Calculated properties

With GGA-PBEsol, we obtain for the Sn2Ca(11-20) surface (space group R-3m, No. 166) (6.6 Å thick film) a work function of 3.79 eV. With LDA, we obtain for an isolated sheet of SnTa2HfSe8 (space group P2/m, No. 10) (1 layer thick) a work function of 5.47 eV. With r²SCAN, we obtain for the Ti2FeSi2(0 1 0) surface (space group C2/m, No. 12) (3.7 Å thick film) a work function of 4.53 eV. Calculations on the IrMnCrSi(1 1 0) surface (space group F-43m, No. 216) (4.1 Å thick film) with PBEsol+SOC yield a work function of 4.48 eV.